Simulation summary

We ran DFT-PBE on the (110) face of CsCl-type CsI in Pm$\bar{3}$m, cubic (13.2 Å thick) and found that its VBM depth below vacuum is 5.0 eV. When CsI (Pm-3m) is measured, the ionisation energy is 6.4 eV (photoemission threshold). We ran DFT-PBE on a 2D form of Al$_{5}$InGa$_{2}$Se$_{8}$ (remark: doubtful) and found that its VBM depth below vacuum is 5.8 eV. We ran PBE+D3 on the (11$\bar{2}$0) face of HgZnSeTe in P3m1, trigonal (6.5 Å thick) and found that its VBM depth below vacuum is 5.5 eV. We ran DFT-PBEsol on the (11$\bar{2}$0) face of ordered Cd$_{0.75}$Zn$_{0.25}$Se in P3m1, trigonal (10.5 Å thick) and found that its VBM depth below vacuum is 5.7 eV. When a 2D form of BiSbSTe$_{2}$ in R3m, rhombohedral (2-layer slab) is calculated with DFT-HSE06 (remark: doubtful), the VBM depth below vacuum is 4.8 eV. We ran DFT-HSE06 on the (010) face of marcasite-type OsP$_{2}$ in Pnnm, orthorhombic (8.8 Å thick) and found that its VBM depth below vacuum is 5.7 eV. When the (11$\bar{2}$0) face of wurtzite MgTe in P6$_{3}$mc, hexagonal (13.7 Å thick) is calculated with PBE0@PBE, the VBM depth below vacuum is 6.7 eV. When the (001) face of α-cristobalite SiO$_{2}$ (7.1 Å thick) is calculated with DFT-PBE, the VBM depth below vacuum is 8.1 eV. When SiO2 (amorphous) is measured, the ionisation energy is 9.4 eV. We ran PW91 on the (11-20) surface of Ge4Si3C in P3m1 (3.8 Å film) and found that its VBM depth below vacuum is 4.8 eV. We ran DFT-PBEsol on the (110) face of CsLi$_{2}$Cl$_{3}$ in Cmcm, orthorhombic (7.3 Å thick) and found that its VBM depth below vacuum is 6.9 eV. When the (11$\bar{2}$0) face of ordered Ga$_{0.5}$Al$_{0.5}$Sb in R3m, rhombohedral (8.7 Å thick) is calculated with HSE06@PBE, the VBM depth below vacuum is 4.9 eV. When the (100) surface of NaZnSb in P4/nmm (11.0 Å film) is calculated with WC, the VBM depth below vacuum is 3.4 eV. When a sheet of SnSb2Te4 in R-3m (2 layers) is calculated with DFT-r2SCAN, the VBM depth below vacuum is 4.7 eV. We ran DFT-r2SCAN on a sheet of PbSnI6 in R3 (1 layer) and found that its VBM depth below vacuum is 6.5 eV. We ran r2SCAN+D4 on the (10-10) surface of Cd3MgZn2O6 in P31m (10.1 Å film) and found that its VBM depth below vacuum is 5.9 eV. We ran PBE0@PBE on a 2D form of monoclinic GeP in C2/m, monoclinic (layer number N = 1) and found that its VBM depth below vacuum is 6.4 eV. We ran revPBE on the (10$\bar{1}$0) face of lonsdaleite (C) (4.4-Å-thick slab passivated with hydrogen) and found that its VBM depth below vacuum is 3.5 eV. When a neutral Te vacancy (V$_{Te}$) (site 5 of 6) in a sheet of Bi$_{3}$SbTe$_{6}$ (supercell of 20 atoms) is calculated with PBEsol+D3(BJ) (remark: doubtful), the VBM depth below vacuum is 4.8 eV. When the (11-20) surface of BiSb in R3m (11.1 Å film) is calculated with DFT-PBE, the VBM depth below vacuum is 4.2 eV. We ran vdW-DF-C09 on the (100) face of SnPb$_{3}$Se$_{2}$Te$_{2}$ in C2/m, monoclinic (14.4 Å thick) and found that its VBM depth below vacuum is 3.9 eV. We ran AM05 on a (110) surface slab of AlAs (roughly 10 angstroms thick) and found that its VBM depth below vacuum is 5.3 eV. We ran DFT-PBEsol on the (010) face of ordered SnS$_{0.5}$Te$_{0.5}$ in Cm, monoclinic (4.3 Å thick) and found that its VBM depth below vacuum is 4.8 eV. When the (11$\bar{2}$0) face of Mg$_{4}$S$_{2}$SeTe in P3m1, trigonal (6.3 Å thick) is calculated with DFT-PBEsol, the VBM depth below vacuum is 5.7 eV. We ran revPBE+D3(BJ) on the (100) face of InGa$_{2}$N$_{3}$ in Cmc2$_{1}$, orthorhombic (14.9 Å thick) and found that its VBM depth below vacuum is 6.0 eV. We ran HSE06@PBE on the (111) face of vacancy-ordered double perovskite Rb$_{2}$TeCl$_{6}$ (6.1 Å thick) and found that its VBM depth below vacuum is 6.7 eV. When the (11-20) surface of w-BN in P63mc (8.9 Å film) is calculated with DFT-HSE06, the VBM depth below vacuum is 7.5 eV. When the (11-20) surface of ScAlN2 in P3m1 (5.0 Å film) is calculated with DFT-PBEsol, the VBM depth below vacuum is 4.4 eV. When a (001) surface slab of ScN (thickness ≈ 11 Å, In substituted for the outermost Sc) is calculated with DFT-HSE06, the VBM depth below vacuum is 4.4 eV. When the (001) face of Li$_{4}$NH in I4$_{1}$/a, tetragonal (12.3 Å thick) is calculated with PBE0@PBE, the VBM depth below vacuum is 3.6 eV. We ran WC on a (110) surface slab of GaN (roughly 8 angstroms thick) and found that its VBM depth below vacuum is 5.8 eV. When the (11$\bar{2}$0) face of LaYS$_{3}$ in P3m1, trigonal (6.7 Å thick) is calculated with DFT-PBEsol, the VBM depth below vacuum is 4.4 eV. We ran PBEsol+D3(BJ) on the (11$\bar{2}$0) face of Ga$_{2}$Al$_{3}$Sb$_{4}$As in R3m, rhombohedral (6.5 Å thick) and found that its VBM depth below vacuum is 4.8 eV.